With DFT-LDA, we obtain for the (0001) surface of 4H-Ge [P63/mmc] (6.6 Å film, hydrogen-capped) (remark: doubtful: it includes the strain energy of another functional's geometry) a surface formation energy with respect to the bulk and H2 molecules of 0.220 J m-2. Calculations on the (010) face of orthorhombic SnGeSi4 [Imm2, no. 44] (6.1 Å layer with hydrogen surface passivation) with DFT-LDA (remark: doubtful: it includes the strain energy of another functional's geometry) yield a surface formation energy with respect to the bulk and H2 molecules of 0.160 J m-2. Calculations on the (100) surface of Ge2Si [Pmn21] (5.9 Å film, hydrogen-capped) with rev-vdW-DF2 (remark: doubtful: it includes the strain energy of another functional's geometry) yield a surface formation energy with respect to the bulk and H2 molecules of 0.389 J m-2. Calculations on the (110) face of β-SiC (9.3 Å layer with hydrogen surface passivation) with GGA-PBEsol yield a surface formation energy with respect to the bulk and H2 molecules of -0.032 J m-2. With r2SCAN meta-GGA, we obtain for the (010) face of orthorhombic SnSi2 [Imm2, no. 44] (18.4 Å layer with hydrogen surface passivation) (remark: doubtful: it includes the strain energy of another functional's geometry) a surface formation energy with respect to the bulk and H2 molecules of 0.313 J m-2. Calculations on the (110) face of zinc-blende Si0.5Ge0.5 [F-43m, no. 216] (6.0 Å layer with hydrogen surface passivation) with PET-OMat-S (machine-learned potential) yield a surface formation energy with respect to the bulk and H2 molecules of 0.150 J m-2. With PET-OMAD-S (machine-learned potential), we obtain for the (110) surface of SnGe [F-43m] (10.8 Å film, hydrogen-capped) a surface formation energy with respect to the bulk and H2 molecules of 0.422 J m-2. Calculations on the (001) face of orthorhombic ordered Si0.5Sn0.5 [Pmma, no. 51] (18.3 Å layer with hydrogen surface passivation) with r2SCAN meta-GGA yield a surface formation energy with respect to the bulk and H2 molecules of 0.928 J m-2.